According to r²SCAN+rVV10, Fe_6 cluster on β-Si3N4(10-10) with 4.5 NH2 and 4.5 NH groups per nm² (most favorable stacked or standing-up configuration) has a closest Fe···Fe contact within the cluster of 2.28 Å, a distance to the nearest surface N atom of 2.14 Å, a Bader net charge on the supported cluster (positive = electron-deficient) of 0.10 e, a ms of the cluster (Hirshfeld, net) of 19.6 μ_B and a cluster adhesion energy referenced to the unrelaxed gas-phase cluster in its supported shape (positive means bound) of 3.22 eV.
According to r²SCAN+rVV10, Fe_4 on clean GaN(10-10) (most favorable stacked or standing-up configuration) has a closest Fe···Fe contact within the cluster of 2.32 Å, a distance to the nearest surface N atom of 1.96 Å, a Bader net charge on the supported cluster (positive = electron-deficient) of 0.96 e, a ms of the cluster (Hirshfeld, net) of 13.5 μ_B and a cluster adhesion energy referenced to the unrelaxed gas-phase cluster in its supported shape (positive means bound) of 5.77 eV.
According to r²SCAN+rVV10, a 2-atom Fe cluster on bare WC(0001), ending in W (lowest flat-lying form) has a closest Fe···Fe contact within the cluster of 2.72 Å, a distance to the nearest surface W atom of 2.46 Å, a Bader net charge on the supported cluster (positive = electron-deficient) of -0.11 e, a ms of the cluster (Hirshfeld, net) of 5.8 μ_B and a cluster adhesion energy referenced to the unrelaxed gas-phase cluster in its supported shape (positive means bound) of 7.25 eV.
At the r²SCAN+rVV10 level, 4-atom Fe cluster supported on α-cristobalite SiO2(101) with a single-silanol density of 4.9 nm⁻² (most favorable stacked or standing-up configuration) (remark: may include a change of the surface itself) shows a closest Fe···Fe contact within the cluster of 2.23 Å, a distance to the nearest surface O atom of 2.06 Å, a Bader net charge on the supported cluster (positive = electron-deficient) of 0.18 e, a ms of the cluster (Hirshfeld, net) of 13.7 μ_B and a cluster adhesion energy referenced to the unrelaxed gas-phase cluster in its supported shape (positive means bound) of 1.18 eV.
According to r²SCAN+rVV10, Ir(111)-supported Fe6 cluster (most favorable stacked or standing-up configuration) has a closest Fe···Fe contact within the cluster of 2.40 Å, a distance to the nearest surface Ir atom of 2.41 Å, a Bader net charge on the supported cluster (positive = electron-deficient) of 2.23 e, a ms of the cluster (Hirshfeld, net) of 19.6 μ_B and a cluster adhesion energy referenced to the unrelaxed gas-phase cluster in its supported shape (positive means bound) of 15.53 eV.
At the r²SCAN+rVV10 level, Fe_6/F-TiN(111) (full F layer on the next N sites) (most favorable stacked or standing-up configuration) (remark: an idealized termination) shows a closest Fe···Fe contact within the cluster of 2.32 Å, a distance to the nearest surface F atom of 2.15 Å, a Bader net charge on the supported cluster (positive = electron-deficient) of 0.77 e, a ms of the cluster (Hirshfeld, net) of 20.4 μ_B and a cluster adhesion energy referenced to the unrelaxed gas-phase cluster in its supported shape (positive means bound) of 1.13 eV.